With r2SCAN meta-GGA, we obtain for NaBaNiH3 (space group P63/mmc) a theoretical band gap of 1.28 eV.